## AlN (0001) face bearing H₂O on one in four first-layer Al atoms and OH on all the others, once it has adsorbed 6.0 HF/nm², surface unit cell of 1.00 nm²
r2SCAN+rVV10 results
remark: a rebuilt layer, which a real surface needn't reach; from a provisional projection; the polar slab has an unscreened field; the starting surface has a lower form
mean ICOHP per H–N bond, added H with 1 N neighbours: -9.39 eV
average H–N ICOBI of added H atoms coordinated to 1 N: 0.82